Computed values

* monoclinic HfO2(010) between TiN(001) electrodes with 3.7 more O per nm², model's 14 Hf atoms bonded to six O in the monoclinic HfO2(010) in a stack: PBEsol on r2SCAN geometries (remark: atoms' shifts narrowly missed their lab check; one small model of the interface; the shift's zero is unsure by a few tenths of an eV; the frozen core made Hf's shifts 21% too large in test molecules) mean initial-state Hf 4f binding-energy shift (relative to the mean line 3 to 5.5 Å from the metal in the monoclinic HfO2(010)) 0.02 eV, lowest initial-state Hf 4f binding-energy shift (relative to the mean line 3 to 5.5 Å from the metal in the monoclinic HfO2(010)) -0.31 eV, highest initial-state Hf 4f binding-energy shift (relative to the mean line 3 to 5.5 Å from the metal in the monoclinic HfO2(010)) 0.34 eV